Computed values

Within rev-vdW-DF2, the reaction Ti(CH3NCH2)(N(CH3)2)* → Ti(N(CH3)2)* + CH3NCH2* on Si/Ti-terminated Ti5Si3(0001) (remark: the program warned about an electronic state) is found to have a Ti-N distance in the transition state (breaking bond) of 4.00 Å, a magnitude of the transition state's imaginary frequency (rigid slab) of 106 cm-1, a net Bader charge on the adsorbate in the transition state of -0.50 e and a zero-point correction to the forward barrier of -0.04 eV.
Within rev-vdW-DF2, the reaction Ti(N(CH3)2)(NH3)(Cp)* → Ti(N(CH3)2)(Cp)* + NH3* on N/Ti-terminated TiN(100) is found to have a Ti-N distance in the transition state (breaking bond) of 2.75 Å, a magnitude of the transition state's imaginary frequency (rigid slab) of 53 cm-1, a net Bader charge on the adsorbate in the transition state of 0.10 e and a zero-point correction to the forward barrier of -0.02 eV.